DFT results

| Compound | System | Functional | Remark | Result |
|---|---|---|---|---|
| amorphous In-Ga-Zn oxide (In:Ga:Zn = 3:1:1) | In atom (bonded to 6 O; 3.92 Å from the defect) at interstitial H (charge +1; as a hydroxyl; nearest metals Zn at 2.3 Å, In at 2.6 Å, In at 2.6 Å, In at 2.6 Å and In at 3.0 Å) | r²SCAN | such values missed their lab check, which had only other elements; a learned potential made the glass; the structure isn't a minimum in HSE06; includes a lasting rearrangement of the glass | quadrupole coupling C_Q of ¹¹⁵In -311 MHz; field-gradient asymmetry η 0.41 |
| amorphous oxide of In and Zn in the atomic ratio 5:1 | In atom (bonded to 6 O; 2.88 Å from the defect) at an O vacancy (charge +2; the missing O was bonded to 4 In; nearest metals In at 2.0 Å, In at 2.5 Å, In at 2.9 Å, In at 3.0 Å and Zn at 3.2 Å) | LAK on r2SCAN geometries | such values missed their lab check, which had only other elements; a learned potential made the glass; includes a lasting rearrangement of the glass | quadrupole coupling C_Q of ¹¹⁵In 118 MHz |
| amorphous indium gallium zinc oxide with an atomic ratio of In:Ga:Zn = 2:1:2 | In atom (bonded to 5 O; to 4 O without the defect; 2.66 Å from the defect) at interstitial H (charge +1; as a hydroxyl; nearest metals Zn at 2.4 Å, In at 2.7 Å, In at 2.7 Å, In at 2.8 Å and Zn at 2.9 Å) | LAK on r2SCAN geometries | such values missed their lab check, which had only other elements; a learned potential made the glass | quadrupole coupling C_Q of ¹¹⁵In 85 MHz |
| amorphous In-Ga oxide (In:Ga = 2:1) | In atom (with a share of the trapped electrons; neighbours O at 2.05, 2.13, 2.14 and 2.35 Å; nearest metal Ga at 3.27 Å; 1.92 Å from the defect) at an O vacancy (charge 0; the missing O was bonded to 2 In and 1 Ga; nearest metals In at 1.9 Å, In at 2.1 Å, Ga at 2.2 Å, In at 3.6 Å and In at 3.6 Å) | HSE06 on r2SCAN geometries | such values missed their lab check, which had only other elements; a learned potential made the glass; it may ionize in a larger cell | quadrupole coupling C_Q of ¹¹⁵In -113 MHz; field-gradient asymmetry η 0.34 |